compound & space group & method & average frequency ω$_{avg}$ of the polar lattice vibrations [cm^-1] \\
\hline
cubic MnMg$_{3}$S$_{4}$ & P$\bar{4}$3m, #215 & derived from displacements and Berry phases for the dielectric response (r2SCAN) & 318 \\
Gd4Mo4O11 & Pbam & derived from displacements and Berry phases for the dielectric response (r2SCAN) & 166 \\
orthorhombic lithium nickel silicate (Li$_{2}$NiSiO$_{4}$) & Pmn2$_{1}$, #31 & derived from displacements and Berry phases for the dielectric response (r2SCAN+U) & 406 \\
rhombohedral FeNi$_{2}$SbO$_{6}$ & R3, #146 & derived from displacements and Berry phases for the dielectric response (r2SCAN+U) & 326 \\
NiTa2O6 & P42/mnm & derived from displacements and Berry phases for the dielectric response (r2SCAN+U) & 256 \\
CrTiO3(OH) & Pmc21 & derived from displacements and Berry phases for the dielectric response (r2SCAN+U) & 201 \\
NaFe2Mo3O12 & P-1 & derived from displacements and Berry phases for the dielectric response (r2SCAN+U) & 120 \\
monoclinic Al$_{3}$FeSr$_{2}$O$_{8}$ & P2$_{1}$, #4 & derived from displacements and Berry phases for the dielectric response (r2SCAN+U) & 132 \\
YCrO3 & Pnma & derived from displacements and Berry phases for the dielectric response (r2SCAN+U) & 259 \\
monoclinic MnNiAg$_{2}$O$_{4}$ & P2/c, #13 & derived from displacements and Berry phases for the dielectric response (r2SCAN+U) & 245 \\
monoclinic NiMg$_{5}$O$_{6}$ & C2/m, #12 & derived from displacements and Berry phases for the dielectric response (r2SCAN) & 404 \\
tetragonal MnZn$_{3}$S$_{4}$ & I$\bar{4}$2m, #121 & derived from displacements and Berry phases for the dielectric response (r2SCAN) & 273 \\
monoclinic MnCoBi$_{2}$O$_{6}$ & C2/c, #15 & derived from displacements and Berry phases for the dielectric response (r2SCAN+U) & 97 \\
CaNiSi2O6 & C2/c & derived from displacements and Berry phases for the dielectric response (r2SCAN+U) & 217 \\
double perovskite barium manganese tungstate & - & derived from displacements and Berry phases for the dielectric response (r2SCAN+U) & 154 \\
Mn2V3O8 & C2/m & derived from displacements and Berry phases for the dielectric response (r2SCAN+U) & 217 \\
rhombohedral V$_{3}$LiO$_{6}$ & R3, #146 & derived from displacements and Berry phases for the dielectric response (r2SCAN+U) & 297 \\
MgMnTe2 & P-4m2 & derived from displacements and Berry phases for the dielectric response (r2SCAN) & 208 \\
cubic YGd$_{3}$O$_{6}$ & Ia$\bar{3}$, #206 & derived from displacements and Berry phases for the dielectric response (r2SCAN) & 293 \\
triclinic Fe$_{11}$O$_{12}$ & P$\bar{1}$, #2 & derived from displacements and Berry phases for the dielectric response (r2SCAN+U) & 259 \\
orthorhombic FeLa$_{3}$O$_{6}$ & Cmc2$_{1}$, #36 & derived from displacements and Berry phases for the dielectric response (r2SCAN+U) & 198 \\
alpha-MnMoO4 & C2/m & derived from displacements and Berry phases for the dielectric response (r2SCAN+U) & 214 \\
YZr5O12 & P1 & derived from displacements and Berry phases for the dielectric response (r2SCAN) & 194 \\
orthorhombic InGd$_{2}$SbO$_{7}$ & Imma, #74 & derived from displacements and Berry phases for the dielectric response (r2SCAN) & 127 \\